First-principles data

According to rSCAN, H6RhY (space group R-3m, rhombohedral) has a calculated E_gap of 1.4 eV. According to PBEsol+D3(BJ), Ba2MgH6 (space group Fm-3m) has a static dielectric constant κ of 13. At the rVV10 level, P2S3 (space group Pnma) shows a heat of formation of -0.1 eV/atom. When P2S3 (phase not stated) is measured, the formation enthalpy is -19.2 kcal/mol (298 K). According to hybrid DFT (HSE06), Mg4SSe3 (space group Pm-3m, cubic) (-0.8% uniaxial strain along [110]) has a calculated Eg^dir of 2.770 eV. According to DFT-PBEsol, D1a Cu4Ti has a bulk modulus B of 163 GPa. At the DFT (r2SCAN) level, In2ZnZr (space group P4/mmm, tetragonal) (remark: without LO-TO splitting) shows a maximum zone-center phonon frequency (no LO-TO splitting) of 208 1/cm. According to DFT (r2SCAN), MoCo3 (space group Pm-3m) has a density of states N(E) averaged over approximately EF ± 0.2 eV of 0.590 states/eV per atom, a Fermi-surface average of vF of 2.819 10⁵ m/s, a near-EF spin polarization of 16.06 % and a max. atomic spin moment ms of 0.531 μB. According to DFT-PBEsol, Ca3Pb6BiSb2 (space group C2/m) has a density of states N(E) averaged over approximately EF ± 0.4 eV of 0.521 states/eV per atom, an isotropic shear modulus μ (Hill approximation) of 15.81 GPa, a modulus of elasticity (Hill average) of 42.64 GPa, a νH of 0.348, a speed of sound (longitudinal, polycrystalline) of 2.775 km s⁻¹ and a transverse wave speed cT in a polycrystalline solid of 1.339 km s⁻¹. At the BLYP level, GaGeP (space group P3m1, trigonal) (+4.5% shear strain between [0001] and [11-20]) shows an elastic strain energy of 5.991 meV/atom and a shear stress σs of 1.834 GPa. At the DFT-PBEsol level, NaTlS (space group P3m1) shows a static dielectric constant κ of 12. At the MACE-MPA-0 (machine-learned potential) level, AgNdNi4 (space group F-43m, cubic) shows a heat of formation of -0.2 eV/atom. According to SevenNet-0 (machine-learned potential), Bi2O7Sr2 (space group Imma, orthorhombic) has a volume per atom of 16 Å³/atom. According to PET-OMat-S+D3(BJ) (machine-learned potential), HfGe2Si3N8 (space group R-3m) has a volume per atom of 10 Å³/atom. At the DFT (r2SCAN) level, B2CoIr2Sc (space group Cccm, orthorhombic) (+2% biaxial strain in the (010) plane, other dimensions held) shows a mean nearest-neighbor separation of 2.305 Å, a shortest Sc–X distance (X in the first shell) of 3.026 Å and a longest Sc–neighbour distance in the first coordination sphere of 3.090 Å. According to TPSS, YPtAs (space group P63mc) has a volume per atom of 20 Å³/atom. According to hybrid DFT (HSE06), Br2CdI4Sn2 (space group C2/m, monoclinic) (remark: doubtful: it includes the strain energy of another functional's geometry) has a heat of formation of -0.7 eV/atom. At the PET-MAD-S 1.6 (machine-learned potential) level, AgCa2CuP2 (space group P-6m2, hexagonal) shows a volume per atom of 20 Å³/atom. At the hybrid DFT (HSE06) level, NbPd4 (space group I4/m) shows a calculated E_gap of 0.0 eV. According to optB86b-vdW, Ge2LaMn2N (space group Cmmm, orthorhombic) (+2% biaxial strain in the (001) plane) has a net magnetic moment μ of 0.0 Bohr magnetons per atom. At the WC level, AlGa2PSb2 (space group Imm2, orthorhombic) (remark: without LO-TO splitting) shows a maximum zone-center phonon frequency (no LO-TO splitting) of 389 1/cm. According to MACE-MPA-0+D3(BJ) (machine-learned potential), ClI3Ti (space group P63mc, hexagonal) (at 1.5 GPa) (remark: without LO-TO splitting) has a maximum zone-center phonon frequency (no LO-TO splitting) of 449 1/cm. At the hybrid DFT (HSE06) level, CaCo2O6 (space group P-31m, trigonal) (+2.25% uniaxial strain along [11-20]) (remark: doubtful: the cells may be in different spin or electronic states, so their differences needn't come from the stated change) shows a max. atomic spin moment ms of 0.985 μB, an elastic strain energy of -25.65 meV/atom and a uniaxial stress (tension positive) of 0.057 GPa. According to DFT (r2SCAN), Hf4TaNbC6 (space group C2/m) has a calculated E_gap of 0.0 eV. According to MS0, GaAsO4 (space group I41/amd) has a heat of formation of -1.4 eV/atom. Experiment gives GaAsO4 (P3121) a formation enthalpy of -240.6 kcal/mol (298 K). At the DFT-PBEsol level, Ge7S2Se2Te3 (space group C2/m, monoclinic) shows a volume per atom of 23 Å³/atom. According to MS1, Cs2VI3F (space group Immm) (+3% uniaxial strain along [010], other dimensions held) has a max. atomic spin moment ms of 2.696 μB. At the DFT-PBEsol level, InGa3N3As (space group Cm) (+3% biaxial strain in the (010) plane, other dimensions held) shows a density of states N(E) averaged over approximately EF ± 0.2 eV of 0.093 states/eV per atom, an elastic strain energy of 23.23 meV/atom and an average in-plane stress (σxx + σyy)/2 (tensile > 0) of 7.818 GPa. According to DD-r²SCANH, pyrite-type magnesium fluoride has a calculated Eg^dir of 13.26 eV. In the lab, MgF2 (P42/mnm) shows a band gap of 12.2 eV. According to hybrid DFT (HSE06), Ga3Y4Zn (space group Imm2, orthorhombic) has a density of states N(E) averaged over approximately EF ± 0.2 eV of 0.566 states/eV per atom. At the PET-OMAD-S (machine-learned potential) level, Ga6P5As (space group Pmm2) shows a volume per atom of 21 Å³/atom. According to evGW@r²SCAN, Cl6InLi2Na (space group R3, rhombohedral) (-2.4% biaxial strain in the (10-10) plane) has a calculated Eg^dir of 7.316 eV. At the DFT-PBEsol level, Hf2N2Te (space group P63/mmc) shows a density of states N(E) averaged over approximately EF ± 0.2 eV of 0.105 states/eV per atom, an isotropic shear modulus μ (Hill approximation) of 69.53 GPa, a modulus of elasticity (Hill average) of 181.3 GPa, a single-crystal elastic constant C11 of 257.0 GPa, a single-crystal elastic constant C12 of 144.1 GPa and a single-crystal elastic constant C13 of 89.28 GPa.